First-principles data

orthorhombic ordered AgCl0.5Br0.5 (Fmm2), (110) surface, 8.1 Å thick film / r2SCAN meta-GGA / surface energy: 0.12 J/m²